LAK on r2SCAN geometries run on a-InGaZnO₄ obtained at a quenching rate of 3 K ps⁻¹, Zn atom (bonded to 4 O; 3.55 Å from the defect) at an O vacancy (charge +2; the missing O was bonded to 1 In, 1 Ga and 1 Zn; nearest metals Zn at 2.2 Å, Ga at 2.5 Å, In at 2.7 Å, Ga at 3.2 Å and In at 3.4 Å) (remark: such values missed their lab check; a learned potential made the glass) finished: C_Q (e²qQ/h) of ⁶⁷Zn = 42.4 MHz